First-principles data

HSE06 with spin–orbit coupling predicts that p-type transport in AuP (No. 74) has a 900 K Seebeck coefficient when doped to 1e+18 carriers per cubic centimeter of 732 μV K⁻¹, a 900 K Seebeck coefficient when doped to 1e+19 carriers per cubic centimeter of 560 μV K⁻¹, a 900 K Seebeck coefficient when doped to 1e+20 carriers per cubic centimeter of 362 μV K⁻¹ and a 900 K Seebeck coefficient when doped to 1e+21 carriers per cubic centimeter of 166 μV K⁻¹. r2SCAN with spin–orbit coupling gives holes in GaH2(BH4) (C2/c) a 900 K Seebeck coefficient when doped to 1e+18 carriers per cubic centimeter of 749 μV K⁻¹, a 900 K Seebeck coefficient when doped to 1e+19 carriers per cubic centimeter of 550 μV K⁻¹, a 900 K Seebeck coefficient when doped to 1e+20 carriers per cubic centimeter of 353 μV K⁻¹ and a 900 K Seebeck coefficient when doped to 1e+21 carriers per cubic centimeter of 163 μV K⁻¹. r2SCAN with spin–orbit coupling gives electrons in the conduction band of IrBr₃ (No. 12) a 900 K Seebeck coefficient when doped to 1e+18 carriers per cubic centimeter of -823 μV K⁻¹, a 900 K Seebeck coefficient when doped to 1e+19 carriers per cubic centimeter of -625 μV K⁻¹, a 900 K Seebeck coefficient when doped to 1e+20 carriers per cubic centimeter of -427 μV K⁻¹ and a 900 K Seebeck coefficient when doped to 1e+21 carriers per cubic centimeter of -232 μV K⁻¹. r2SCAN with spin–orbit coupling predicts that electrons in the conduction band of zeta-V₂O₅ has a 900 K Seebeck coefficient when doped to 1e+18 carriers per cubic centimeter of -715 μV K⁻¹, a 900 K Seebeck coefficient when doped to 1e+19 carriers per cubic centimeter of -517 μV K⁻¹, a 900 K Seebeck coefficient when doped to 1e+20 carriers per cubic centimeter of -318 μV K⁻¹ and a 900 K Seebeck coefficient when doped to 1e+21 carriers per cubic centimeter of -120 μV K⁻¹. HSE06 with spin–orbit coupling gives p-type transport in Cu₂CdGeTe₂S₂ (No. 42) a 900 K Seebeck coefficient when doped to 1e+18 carriers per cubic centimeter of 244 μV K⁻¹, a 900 K Seebeck coefficient when doped to 1e+19 carriers per cubic centimeter of 479 μV K⁻¹, a 900 K Seebeck coefficient when doped to 1e+20 carriers per cubic centimeter of 300 μV K⁻¹ and a 900 K Seebeck coefficient when doped to 1e+21 carriers per cubic centimeter of 136 μV K⁻¹. r2SCAN with spin–orbit coupling predicts that p-type transport in SmB₃O₆ (No. 15) has a 900 K Seebeck coefficient when doped to 1e+18 carriers per cubic centimeter of 793 μV K⁻¹, a 900 K Seebeck coefficient when doped to 1e+19 carriers per cubic centimeter of 594 μV K⁻¹, a 900 K Seebeck coefficient when doped to 1e+20 carriers per cubic centimeter of 396 μV K⁻¹ and a 900 K Seebeck coefficient when doped to 1e+21 carriers per cubic centimeter of 203 μV K⁻¹. HSE06 with spin–orbit coupling predicts that electrons in the conduction band of NaCl₃ (No. 62) has a 900 K Seebeck coefficient when doped to 1e+18 carriers per cubic centimeter of -819 μV K⁻¹, a 900 K Seebeck coefficient when doped to 1e+19 carriers per cubic centimeter of -620 μV K⁻¹, a 900 K Seebeck coefficient when doped to 1e+20 carriers per cubic centimeter of -422 μV K⁻¹ and a 900 K Seebeck coefficient when doped to 1e+21 carriers per cubic centimeter of -222 μV K⁻¹. HSE06 with spin–orbit coupling predicts that electrons in the conduction band of LaZn₂PN₄ (No. 121) has a 900 K Seebeck coefficient when doped to 1e+18 carriers per cubic centimeter of -506 μV K⁻¹, a 900 K Seebeck coefficient when doped to 1e+19 carriers per cubic centimeter of -311 μV K⁻¹ and a 900 K Seebeck coefficient when doped to 1e+20 carriers per cubic centimeter of -146 μV K⁻¹. r2SCAN with spin–orbit coupling gives electrons in the conduction band of ZrAl3-type Pd₃In (remark: The undoped crystal's own electrons and holes change the coefficient by 10 μV/K or more up to 10²¹ per cm³ at 300 K, up to 10²¹ at 600 K and up to 10²¹ at 900 K, and the second set's often at heavier doping and lower temperature too. Those values, of which some even have their sign reversed, hang on the overlap, and on giving electrons and holes the same relaxation time) a 900 K Seebeck coefficient when doped to 1e+18 carriers per cubic centimeter of -12 μV K⁻¹, a 900 K Seebeck coefficient when doped to 1e+19 carriers per cubic centimeter of -12 μV K⁻¹, a 900 K Seebeck coefficient when doped to 1e+20 carriers per cubic centimeter of -13 μV K⁻¹ and a 900 K Seebeck coefficient when doped to 1e+21 carriers per cubic centimeter of -22 μV K⁻¹. r2SCAN with spin–orbit coupling predicts that holes in InGaSb2 (I-42d) (remark: The undoped crystal's own electrons and holes change the coefficient by 10 μV/K or more up to 10¹⁸ per cm³ at 300 K, up to 10¹⁹ at 600 K and up to 10¹⁹ at 900 K, and the second set's often at heavier doping and lower temperature too. Those values, of which some even have their sign reversed, hang on the gap, and on giving electrons and holes the same relaxation time. r2SCAN usually makes a gap too narrow. HSE06 gives these bands a gap of 0.39 eV) has a 900 K Seebeck coefficient when doped to 1e+18 carriers per cubic centimeter of -97 μV K⁻¹, a 900 K Seebeck coefficient when doped to 1e+19 carriers per cubic centimeter of 134 μV K⁻¹ and a 900 K Seebeck coefficient when doped to 1e+20 carriers per cubic centimeter of 175 μV K⁻¹. hybrid DFT (HSE06) gives electrons in Li3NdSb2 (P-3m1) a 900 K Seebeck coefficient when doped to 1e+18 carriers per cubic centimeter of -14 μV K⁻¹, a 900 K Seebeck coefficient when doped to 1e+19 carriers per cubic centimeter of -42 μV K⁻¹, a 900 K Seebeck coefficient when doped to 1e+20 carriers per cubic centimeter of -172 μV K⁻¹ and a 900 K Seebeck coefficient when doped to 1e+21 carriers per cubic centimeter of -99 μV K⁻¹. r2SCAN with spin–orbit coupling gives p-type transport in InAl₃N₄ (No. 8) a 900 K Seebeck coefficient when doped to 1e+18 carriers per cubic centimeter of 760 μV K⁻¹, a 900 K Seebeck coefficient when doped to 1e+19 carriers per cubic centimeter of 562 μV K⁻¹, a 900 K Seebeck coefficient when doped to 1e+20 carriers per cubic centimeter of 365 μV K⁻¹ and a 900 K Seebeck coefficient when doped to 1e+21 carriers per cubic centimeter of 178 μV K⁻¹. r2SCAN with spin–orbit coupling predicts that electrons in the conduction band of Li₅Pt₂H₉ (No. 140) (remark: The undoped crystal's own electrons and holes change the coefficient by 10 μV/K or more up to 10¹⁸ per cm³ at 300 K, up to 10¹⁹ at 600 K and up to 10²⁰ at 900 K, and the second set's often at heavier doping and lower temperature too. Those values hang on the gap, and on giving electrons and holes the same relaxation time. r2SCAN usually makes a gap too narrow. HSE06 gives these bands a gap of 0.78 eV) has a 900 K Seebeck coefficient when doped to 1e+18 carriers per cubic centimeter of -108 μV K⁻¹, a 900 K Seebeck coefficient when doped to 1e+19 carriers per cubic centimeter of -125 μV K⁻¹ and a 900 K Seebeck coefficient when doped to 1e+20 carriers per cubic centimeter of -138 μV K⁻¹. r2SCAN with spin–orbit coupling gives electrons in the conduction band of Ba₂V₂O₇ (No. 12) a 900 K Seebeck coefficient when doped to 1e+18 carriers per cubic centimeter of -820 μV K⁻¹, a 900 K Seebeck coefficient when doped to 1e+19 carriers per cubic centimeter of -622 μV K⁻¹, a 900 K Seebeck coefficient when doped to 1e+20 carriers per cubic centimeter of -424 μV K⁻¹ and a 900 K Seebeck coefficient when doped to 1e+21 carriers per cubic centimeter of -224 μV K⁻¹. HSE06 with spin–orbit coupling gives p-type transport in BaNbF₇ (No. 11) (remark: The holes are so heavy that they may hop rather than move in bands, which the calculation assumes) a 900 K Seebeck coefficient when doped to 1e+18 carriers per cubic centimeter of 872 μV K⁻¹, a 900 K Seebeck coefficient when doped to 1e+19 carriers per cubic centimeter of 674 μV K⁻¹, a 900 K Seebeck coefficient when doped to 1e+20 carriers per cubic centimeter of 475 μV K⁻¹ and a 900 K Seebeck coefficient when doped to 1e+21 carriers per cubic centimeter of 277 μV K⁻¹. HSE06 with spin–orbit coupling gives p-type transport in CaSi₂O₅ (No. 2) a 900 K Seebeck coefficient when doped to 1e+18 carriers per cubic centimeter of 772 μV K⁻¹, a 900 K Seebeck coefficient when doped to 1e+19 carriers per cubic centimeter of 574 μV K⁻¹, a 900 K Seebeck coefficient when doped to 1e+20 carriers per cubic centimeter of 375 μV K⁻¹ and a 900 K Seebeck coefficient when doped to 1e+21 carriers per cubic centimeter of 178 μV K⁻¹. r2SCAN with spin–orbit coupling gives holes in Zr3Ni4Ge4 (Immm) (remark: The undoped crystal's own electrons and holes change the coefficient by 10 μV/K or more up to 10²⁰ per cm³ at 300 K, up to 10²¹ at 600 K and up to 10²¹ at 900 K, and the second set's often at heavier doping and lower temperature too. Those values hang on the overlap, and on giving electrons and holes the same relaxation time. HSE06 gives these bands no gap) a 900 K Seebeck coefficient when doped to 1e+18 carriers per cubic centimeter of 12 μV K⁻¹, a 900 K Seebeck coefficient when doped to 1e+19 carriers per cubic centimeter of 12 μV K⁻¹, a 900 K Seebeck coefficient when doped to 1e+20 carriers per cubic centimeter of 13 μV K⁻¹ and a 900 K Seebeck coefficient when doped to 1e+21 carriers per cubic centimeter of 19 μV K⁻¹. HSE06 with spin–orbit coupling predicts that p-type transport in Ca₂Zr₇O₁₆ (No. 148) has a 900 K Seebeck coefficient when doped to 1e+18 carriers per cubic centimeter of 758 μV K⁻¹, a 900 K Seebeck coefficient when doped to 1e+19 carriers per cubic centimeter of 560 μV K⁻¹, a 900 K Seebeck coefficient when doped to 1e+20 carriers per cubic centimeter of 362 μV K⁻¹ and a 900 K Seebeck coefficient when doped to 1e+21 carriers per cubic centimeter of 166 μV K⁻¹. HSE06 with spin–orbit coupling predicts that p-type transport in CuMg₁₄AlO₁₆ (No. 47) has a 900 K Seebeck coefficient when doped to 1e+18 carriers per cubic centimeter of 735 μV K⁻¹, a 900 K Seebeck coefficient when doped to 1e+19 carriers per cubic centimeter of 536 μV K⁻¹, a 900 K Seebeck coefficient when doped to 1e+20 carriers per cubic centimeter of 337 μV K⁻¹ and a 900 K Seebeck coefficient when doped to 1e+21 carriers per cubic centimeter of 128 μV K⁻¹. HSE06 with spin–orbit coupling predicts that holes in SrHBr (P4/nmm) has a 900 K Seebeck coefficient when doped to 1e+18 carriers per cubic centimeter of 738 μV K⁻¹, a 900 K Seebeck coefficient when doped to 1e+19 carriers per cubic centimeter of 541 μV K⁻¹, a 900 K Seebeck coefficient when doped to 1e+20 carriers per cubic centimeter of 349 μV K⁻¹ and a 900 K Seebeck coefficient when doped to 1e+21 carriers per cubic centimeter of 189 μV K⁻¹. r2SCAN with spin–orbit coupling predicts that holes in C12H12CdCl2N2O2 (P-1) has a 900 K Seebeck coefficient when doped to 1e+18 carriers per cubic centimeter of 770 μV K⁻¹, a 900 K Seebeck coefficient when doped to 1e+19 carriers per cubic centimeter of 572 μV K⁻¹, a 900 K Seebeck coefficient when doped to 1e+20 carriers per cubic centimeter of 373 μV K⁻¹ and a 900 K Seebeck coefficient when doped to 1e+21 carriers per cubic centimeter of 173 μV K⁻¹. HSE06 with spin–orbit coupling gives p-type transport in MgZnO₂ (No. 156) a 900 K Seebeck coefficient when doped to 1e+18 carriers per cubic centimeter of 803 μV K⁻¹, a 900 K Seebeck coefficient when doped to 1e+19 carriers per cubic centimeter of 605 μV K⁻¹, a 900 K Seebeck coefficient when doped to 1e+20 carriers per cubic centimeter of 407 μV K⁻¹ and a 900 K Seebeck coefficient when doped to 1e+21 carriers per cubic centimeter of 212 μV K⁻¹. r2SCAN with spin–orbit coupling predicts that electrons in Ca3SiO (Pm-3m) (remark: The undoped crystal's own electrons and holes change the coefficient by 10 μV/K or more up to 10¹⁸ per cm³ at 300 K, up to 10¹⁹ at 600 K and up to 10¹⁹ at 900 K, and the second set's often at heavier doping and lower temperature too. Those values, of which some even have their sign reversed, hang on the gap, and on giving electrons and holes the same relaxation time. r2SCAN usually makes a gap too narrow. HSE06 gives these bands a gap of 0.46 eV) has a 900 K Seebeck coefficient when doped to 1e+18 carriers per cubic centimeter of 32 μV K⁻¹, a 900 K Seebeck coefficient when doped to 1e+19 carriers per cubic centimeter of -65 μV K⁻¹ and a 900 K Seebeck coefficient when doped to 1e+20 carriers per cubic centimeter of -140 μV K⁻¹. r2SCAN with spin–orbit coupling gives p-type transport in CsGa₃ (No. 119) (remark: The undoped crystal's own electrons and holes change the coefficient by 10 μV/K or more up to 10¹⁹ per cm³ at 600 K and up to 10²⁰ at 900 K, and the second set's often at heavier doping and lower temperature too. Those values hang on the gap, and on giving electrons and holes the same relaxation time. r2SCAN usually makes a gap too narrow. HSE06 gives these bands a gap of 0.43 eV) a 900 K Seebeck coefficient when doped to 1e+18 carriers per cubic centimeter of 35 μV K⁻¹, a 900 K Seebeck coefficient when doped to 1e+19 carriers per cubic centimeter of 85 μV K⁻¹, a 900 K Seebeck coefficient when doped to 1e+20 carriers per cubic centimeter of 246 μV K⁻¹ and a 900 K Seebeck coefficient when doped to 1e+21 carriers per cubic centimeter of 105 μV K⁻¹.